gaseous IrI(CO), name: carbonyliodoiridium by PBE0-D3(BJ)//ωB97X-D3(BJ) (remark: not checked against measurements; a ground state's spin is unsure) → first vertical ionization energy 8.82 eV, AIE 8.65 eV, adiabatic electron affinity 3.22 eV
reaction Al(C2H5)3(g) + Ni(CO)4(g) → NiAl(s) + 3 C2H4(g) + 4 CO(g) + 3/2 H2(g) by RPBE//rev-vdW-DF2 (remark: this method missed its lab check, putting depositions too far uphill) → reaction energy (electronic) 3.70 eV, Gibbs free energy of reaction at 200 °C and 1 bar partial pressure of each gas -0.99 eV, Gibbs free energy of reaction at 300 °C and 1 bar partial pressure of each gas -1.84 eV, Gibbs free energy of reaction at 400 °C and 1 bar partial pressure of each gas -2.68 eV
*CHOH → *HCO + *H over Ru(10-15) by harmonic transition-state theory on rev-vdW-DF2 (remark: this method missed its lab check on barriers) → log10(k<sub>f</sub>/s⁻¹) at 200 °C 8.2, log10(k<sub>f</sub>/s⁻¹) at 300 °C 9.0, log10(k<sub>f</sub>/s⁻¹) at 400 °C 9.6, lg(k<sub>rev</sub>/s⁻¹) at 300 °C, site-normalised, unit coverages 0.6
dissociative ionization of gaseous NbFCl<sub>3</sub> into NbCl<sub>3</sub> + F⁺ + 2 e⁻ by electron impact by r2SCAN-D4//ωB97X-D3(BJ) (remark: not checked against measurements) → 0 K thermochemical limit for the reaction 23.22 eV
HfO<sub>2</sub> on the In-terminated (001) face of InP, O atom (bonded to 3 Hf at 2.10 to 2.21 Å; 5.5 Å into the amorphous HfO2 from the interface) in a stack by HSE06 hybrid DFT (remark: one small model of the interface) → ground-state intrinsic atomic orbital charge q<sub>IAO</sub> of O -0.83 e
non-crystalline HfSiO<sub>4</sub>, reaction Si-O + H2O → Si-OH + H-O of one molecule with one Si-O bond, at one 1.59 Å bond picked for a low transition state, with the attacked Si bonded to 4 O, and the leaving O to 1 Si and 1 Hf at an angle of 117° to the bond, with the molecule beside it, before it reacts by r2SCAN+rVV10 (remark: a learned potential made the glass; other bonds change too) → Si–O distance (attacked atom to leaving atom) 1.61 Å, Si···O separation of the attacked centre and the guest molecule's O 3.12 Å, distance of the transferred hydrogen atom from the molecule's oxygen atom 1.00 Å, leaving O–transferred H separation 2.93 Å
amorphous silicon nitride with excess silicon and 13 at.% incorporated H (SiN:H, simulated as Si<sub>52</sub>N<sub>56</sub>H<sub>16</sub>), reaction Si-Si + H2O → Si-OH + H-Si of one molecule with one Si-Si bond, at one 2.37 Å bond picked for a low product, with the attacked Si bonded to 3 N and 1 Si, and the leaving Si to 3 N and 1 Si at angles of 98°, 98° and 117° to the bond, in the product by r2SCAN+rVV10 (remark: the glass is a bond-switching model) → attacked-Si Bader charge 3.11 e, q<sub>Bader</sub>(leaving Si) 2.96 e, Bader effective charge of the O atom originating from the molecule -1.46 e, partial charge (Bader) on the transferred H -0.66 e
monoclinic HfO<sub>2</sub>, C–vacancy defect pair (C<sub>O</sub>–V<sub>O</sub>), charge +1, spin 1/2, on the O site with 4 Hf at a mean 2.20 Å and the O site with 3 Hf at a mean 2.08 Å, about C1 symmetry, nucleus: O with 4 Hf at 2.13 to 2.31 Å, 2.65 Å from the atom with the most spin by DD-PBE0 on HSE06 geometries (remark: this charge is never the stable one; the sign means little, as η is near 1) → ¹⁷O quadrupolar coupling constant C<sub>Q</sub> -0.93 MHz
R-type 2L-BN in a sliding-induced stacking transition from Ab Bc to Ab Ca, 2 GPa out-of-plane compression, bottom-to-top site notation, anions capitalized by optB86b-vdW (remark: not checked against measurements) → fixed lattice constant (a = a<sub>monolayer</sub>) 2.510 Å, change in the electrostatic potential jump, upper minus lower vacuum -398.1 mV, switchable 2D polarization (half the absolute change in out-of-plane dipole moment per unit area) 1.762 pC/m, 2D elastic stiffness constant C<sub>11</sub> of the monolayer 289.3 N/m, 2D elastic stiffness constant C<sub>12</sub> of the monolayer 63.8 N/m
aqueous [Zn(C3H6NO2)(H2O)4]⁺, octahedral, singlet, ligand bound by 1 amine N and 1 carboxyl O; ligand, in any protonation state: β-alaninate by ωB97M-V/SMD//B3LYP-D4 with no outer waters → q<sub>IAO</sub>(Zn) 1.55 e, intrinsic atomic orbital charge on the β-alaninate ligand -0.79 e, mean q<sub>IAO</sub> per H₂O ligand 0.06 e, net atomic charge of the most positive H from IAO population analysis 0.431 e
beta-Si<sub>3</sub>N<sub>4</sub> [#176], B–P defect pair (B<sub>Si</sub>–P<sub>Si</sub>), charge +1, spin 1/2, about C1 symmetry, nucleus: Si with 4 N at 1.72 to 1.82 Å, 1.82 Å from the atom with the most spin by HSE06 hybrid DFT (remark: the isotropic part lacks core polarization) → ²⁹Si principal hyperfine coupling constant (smallest in magnitude) 26.2 MHz, ²⁹Si principal hyperfine coupling constant (intermediate in magnitude) 26.5 MHz, largest-magnitude principal component of A(²⁹Si) 27.2 MHz
layered hexagonal (held flat) AlN with Lu on 25% of the cation sites, stress-free, one quasi-random Al36Lu12N48 cell by DFT-LDA (remark: not checked against measurements) → unit-cell parameter a 3.414 Å, c-axis lattice parameter 4.324 Å
electron-induced dipolar dissociation of gaseous GeF<sub>3</sub>(OH) into GeF<sub>3</sub>⁺ and OH⁻ by ωB97M-V//ωB97X-D3(BJ) (remark: not checked against measurements) → 0 K thermochemical limit for the reaction 12.75 eV
the reaction Al(CH3CH(CH2)CH3)Cl2* → Al(CH3CH(CH2)CH3)Cl* + Cl* on Al-terminated Al3Ta(110) by rev-vdW-DF2 (remark: this method puts whole depositions too far uphill) → reaction energy E<sub>rxn</sub>, non-interacting separate adsorbates 0.47 eV
phosphorus–calcium neutral-atom pair in isolation, Ca → P (at rest), vs. E<sub>lab</sub>, classical scattering on the repulsive part of V(r), lowest state found by scalar-relativistic r2SCAN (remark: not checked against measurements) → nuclear stopping cross-section ε<sub>n</sub> at an incident energy of 229 eV 377 eV Å², nuclear stopping cross-section ε<sub>n</sub> at an incident energy of 688 eV 649 eV Å², nuclear stopping cross-section ε<sub>n</sub> at an incident energy of 2294 eV 935 eV Å², nuclear stopping cross-section ε<sub>n</sub> at an incident energy of 6882 eV 1220 eV Å²
potassium–rubidium neutral-atom pair in isolation, lowest state found, head-on (180° c.m. scattering), c.m. energies by scalar-relativistic MP2 (remark: not checked against measurements) → minimum internuclear distance at a collision energy of 1 eV 2.549 Å, minimum internuclear distance at a collision energy of 3 eV 2.197 Å, minimum internuclear distance at a collision energy of 10 eV 1.818 Å, minimum internuclear distance at a collision energy of 30 eV 1.471 Å, minimum internuclear distance at a collision energy of 100 eV 1.101 Å, minimum internuclear distance at a collision energy of 300 eV 0.812 Å
the MnP-type NiSi(010) / 7 atomic planes of Ta-terminated rock-salt TaN(111) / MnP-type NiSi(010) junction, listed from the bottom up, matched at 3:10:3 surface cells, strained by up to 2.3%, each crystal's close-packed rows turned from the last one's by 7° then 7° by DFT (PBEsol) (remark: the same calculation in r2SCAN missed its lab check; an idealized interface; a lower structure may exist) → W<sub>ad</sub> between TaN and the overlying NiSi 4.48 J m-2
InGaZnO<sub>4</sub> in a low-density amorphous state at 5.24 g/cm³, In atom (neighbours O at 2.01, 2.06, 2.13 and 2.13 Å; nearest metal In at 3.17 Å; 2.3 Å from the defect) at an O vacancy (charge +1; the missing O was bonded to 2 In and 1 Zn; nearest metals Zn at 1.9 Å, In at 2.3 Å, In at 2.5 Å, Ga at 3.1 Å and Ga at 3.8 Å) by HSE06 on r2SCAN geometries (remark: not checked against measurements; a learned potential made the glass; this method's Ga and In couplings were 30 to 70% too small in two measured radicals; the isotropic part lacks core polarization; this form is never the stable one in HSE06) → isotropic hyperfine constant A<sub>iso</sub> of ¹¹⁵In 418 MHz, weakest principal hyperfine coupling to the indium-115 nucleus 407 MHz, ¹¹⁵In A-tensor principal value (middle by absolute value) 408 MHz, ¹¹⁵In hyperfine interaction along the principal axis of strongest coupling 439 MHz
α-quartz SiO2 [P3221], Mg on Si's site next to N on O's site, charge 0, spin 1/2, about C1 symmetry, nucleus: O with 2 Si at 1.60 to 1.62 Å, 2.76 Å from the atom with the most spin by DD-PBE0 on HSE06 geometries → Fermi contact hyperfine coupling a<sub>iso</sub> of ¹⁷O -8.90 MHz, ¹⁷O anisotropic hfi parameter (A∥ − a)/2 -2.13 MHz, ¹⁷O quadrupolar coupling constant C<sub>Q</sub> -5.76 MHz, local spin population from Voronoi analysis 0.012 electrons
otherwise H-saturated Si(110), reaction BH3(g) → BH2* + H* (dissociative adsorption; BH2 goes to the Ge atom and H to the Si atom) at two bonded surface atoms (bare Si and bare Ge), surface supercell of 1.25 nm² by r2SCAN+rVV10 (remark: this method missed its lab check on barriers) → E<sub>a</sub> from the adsorbed state 0.07 eV, transition state energy with respect to the isolated reactants -1.57 eV, backward reaction barrier 0.31 eV
the transition state of the gas-phase protolysis SiHCl3 + H2O2 → SiHCl2OOH + HCl, singlet path by ωB97X-D3(BJ) → Si-Cl distance (breaking bond) 2.54 Å, Mayer bond index of the breaking Si···Cl bond 0.54, H-O distance (breaking bond) 1.12 Å, Mayer bond index of the breaking H···O bond 0.55, r(Si–O) for the bond being formed 1.79 Å, MBO(Si···O) for the bond being formed 0.85
CaF2 [Fm-3m], Si on Ca's site by HSE06 hybrid DFT (remark: this charge state isn't settled) → nearest-neighbour Si–F distance, charge state -3 2.18 Å, Δr(Si) from the lattice site, q = -3 1.15 Å, nearest-neighbour Si–F distance, charge state -4 2.29 Å, Δr(Si) from the lattice site, q = -4 1.18 Å
Si(100)-(2×1):H with H–Si–Si–H dimers, surface Si atom (bonded to 3 Si, and to Si of the adsorbate; level with the adsorbate-free surface's top heavy atom) beside the adsorbed product of the step Si-H* + SiH2I2 → Si-SiH2I* + HI, coverage = 0.85/nm2 by r2SCAN+rVV10 (remark: the product may have lower forms) → min. Si-Si bond distance 2.36 Å, Si-Si bond length (max) 2.41 Å, Si–Si bond length to the adsorbate 2.34 Å
Ir(111), with a quarter layer of O in fcc hollows (2×2), N atom (in C4H12NSi; bonded to 2 C and Si, and to Ir of the surface) of reacted SiMe3(NMe2) (split into C4H12NSi (on Ir and O) and CH3 (on O)), coverage 0.98 per nm² by PBEsol ΔSCF on r2SCAN+rVV10 geometries (remark: its lab check passed, but had no case like this; other products may be lower) → N 1s BE (vs. E<sub>F</sub>, one-point calibration to experiment) 399.41 eV